Computed values

## MnScCsBr6 [P312, no. 149], (11-20) slab, slab thickness = 13.6 Å
optB88-vdW results
magnetization M: 0.56 μB per atom

## CrLiCs2Br6 [P-3m1, no. 164], (10-10) slab, slab thickness = 19.3 Å
DFT (PBEsol) results
magnetization M: 0.30 μB per atom